DFT results

Calculations on Zr<sub>3</sub>HfO<sub>8</sub> (P-4m2, #115) (biaxial ε<sub>∥</sub> = +2%, (001) plane) with PBEsol yield an electron band mass of 0.77 m_0.

Calculations on BaSrTi<sub>2</sub>O<sub>6</sub> (P4/mmm, #123) (biaxial ε<sub>∥</sub> = -2.4%, (100) plane) with revPBE yield an electron band mass of 0.59 m_0.

With revPBE+D3, we obtain for Mg<sub>2</sub>SnGeO<sub>6</sub> (R3, #146) (ε_[11-20] = -1%, uniaxial) an electron band mass of 0.31 m_0.

Calculations on Li<sub>2</sub>CuTeS<sub>3</sub>I (Cm, #8) with PBE+D3 yield an electron band mass of 0.38 m_0.

In the lab, C (diamond, Fd-3m) shows an electron mass of 0.386 m_e (single crystal, conductivity, time-resolved cyclotron resonance). Calculations on lonsdaleite (C) (P63/mmc) with LDA (VWN) yield an electron band mass of 0.38 m_0.

Calculations on Mg<sub>3</sub>SeTe<sub>2</sub> (Imm2, #44) with PBEsol+D3(BJ) yield an electron band mass of 0.17 m_0.

With rSCAN, we obtain for Sn<sub>2</sub>ZrTiO<sub>6</sub> (P4mm, #99) (remark: doubtful) an electron band mass of 1.29 m_0.

Experimentally, unstrained Nb2O5 (phase not stated) has an electron mass of 3 m_e (density-of-states). Calculations on Nb2O5 (Pmmn) (+2.25% biaxial strain in the (010) plane, other dimensions held) with r²SCAN yield an electron band mass of 0.80 m_0.

Calculations on Rb2SnCl6 (P4/mnc) (on the lattice of K2SnCl6) with PBE yield an electron band mass of 0.54 m_0.

With PBEsol, we obtain for MgHg<sub>3</sub>Zn<sub>4</sub>S<sub>8</sub> (Pm, #6) (ε_[100] = +2.25%, uniaxial) an electron band mass of 0.11 m_0.

Calculations on KYSn<sub>2</sub>O<sub>6</sub> (P4/mmm, #123) with PBE yield an electron band mass of 0.20 m_0.

With PBE, we obtain for ScGa<sub>2</sub>AlN<sub>4</sub> (P-42m, #111) (biaxial ε<sub>∥</sub> = +0.5%, (001) plane) an electron band mass of 0.28 m_0.

In experiments on unstrained TiO2 (anatase, I41/amd), the electron mass is 1 m_e (approximate). With GFN1-xTB (tight binding), we obtain for rutile TiO<sub>2</sub> (P4<sub>2</sub>/mnm, #136) ((110) biaxial strain, ε<sub>∥</sub> = +2.4%, ε<sub>⊥</sub> = 0) an electron band mass of 1.28 m_0.

With PBE, we obtain for YMn2O4 (C2/c, No. 15) (remark: not the ground state) an electron band mass of 1.17 m_0.

Calculations on CsInClBr (P4mm) with PBE yield an electron band mass of 0.33 m_0.

Calculations on BaAl2SnO6 (R32) (at 7.5 GPa) with PBEsol yield an electron band mass of 0.20 m_0.

With rev-vdW-DF2, we obtain for PbZrO3 (P4mm) (+2% biaxial strain in the (001) plane, other dimensions held) an electron band mass of 0.34 m_0.

Calculations on PtGeO<sub>2</sub> (P4mm, #99) with PBE (remark: doubtful) yield an electron band mass of 0.39 m_0.

Calculations on Mg<sub>2</sub>ZnO<sub>3</sub> (P-3m1, #164) (ε = +1.6% along [1-100], all other strain components zero) with LDA yield an electron band mass of 0.30 m_0.

With PBEsol, we obtain for AlInGa4P4As2 (Cm, No. 8) an electron band mass of 0.09 m_0.

Calculations on Sr<sub>2</sub>TiHfO<sub>6</sub> (P4/mmm, #123) with PBE (remark: doubtful) yield an electron band mass of 0.67 m_0.

With PBEsol, we obtain for SrSc<sub>2</sub>HfO<sub>6</sub> (Imm2, #44) ((001) biaxial strain, ε<sub>∥</sub> = +1.5%, ε<sub>⊥</sub> = 0) an electron band mass of 1.38 m_0.

Calculations on SnSSe (Cm) (+2% uniaxial strain along [010]) with PBE+D3(BJ) yield an electron band mass of 0.32 m_0.

Calculations on GeSi<sub>11</sub> (C2, #5) with r²SCAN (remark: doubtful) yield an electron band mass of 0.28 m_0.

Calculations on Ga3AlP3As (Cm) (+1.5% biaxial strain in the (010) plane) with GLLB-SC (remark: doubtful) yield an electron band mass of 0.37 m_0.

Calculations on NaCuBr<sub>2</sub> (R-3m, #166) with r²SCAN yield an electron band mass of 0.27 m_0.

With PBEsol, we obtain for YScAl<sub>2</sub>N<sub>4</sub> (R-3m, #166) (remark: doubtful: the gap is so narrow that the bands may be inverted) an electron band mass of 0.30 m_0.

Calculations on bridgmanite (MgSiO<sub>3</sub>) (ε_[100] = +0.75%, uniaxial) with LDA yield an electron band mass of 0.44 m_0.

Calculations on KMgBi (P4/nmm, #129) with revTPSS yield an electron band mass of 0.07 m_0.

With LDA, we obtain for rocksalt MgSe an electron band mass of 0.28 m_0.

With PBE, we obtain for InGa<sub>3</sub>O<sub>6</sub> (Cm, #8) (biaxial ε<sub>∥</sub> = +1.5%, (001) plane) an electron band mass of 0.20 m_0.

With PBEsol, we obtain for YScSi<sub>2</sub>O<sub>7</sub> (C2, #5) (biaxial ε<sub>∥</sub> = +1.6%, (100) plane) an electron band mass of 1.99 m_0.